Computed values

Within PET-OMat-S (machine-learned potential), monoclinic ordered Rb0.5Cs0.25K0.25AgTe (C2/m) is found to have a lowest optical phonon frequency at Γ (imaginary shown as negative) of 28.46 cm^-1.
Within AM05, tetragonal ordered PtAl0.5Ga0.5Ge (P-4m2) is found to have a mean density of states in a window of roughly ±0.4 eV centred on EF of 0.305 states/eV per atom and an excess enthalpy over a mechanical mixture of F-43m PtAlGe and F-43m PtGaGe of 0.352 meV per atom.
Within r2SCAN meta-GGA, trigonal Pt2Zn2Si (P-3m1) is found to have a ρ(300 K) of 13 micro-ohm cm.
Within DFT (PBEsol), rhombohedral Nb3Se2 (R-3m) is found to have a lowest optical phonon frequency at Γ (imaginary shown as negative) of -99.30 cm^-1.